BF* + H* → HF* + B* on Mo(321)
functional: r²SCAN+rVV10//rev-vdW-DF2
remark: the same calculation in rev-vdW-DF2 missed its lab check; only an estimate, as no saddle converged
activation energy relative to the separately adsorbed reactants: 1.72 eV

reaction Ru(cymene)(chd)* + O* → Ru(cymene)* + cyclo[CH(O)CH2CH2CHCHCH]* on Ru(0001), chd: 1,3-cyclohexadiene, cymene: p-cymene
functional: r²SCAN+rVV10//rev-vdW-DF2
remark: the same calculation in rev-vdW-DF2 missed its lab check; the path may rise further; the barrier may be too low, as DFT didn't follow the whole path; only an estimate, as no saddle converged
activation energy relative to the separately adsorbed reactants: 3.25 eV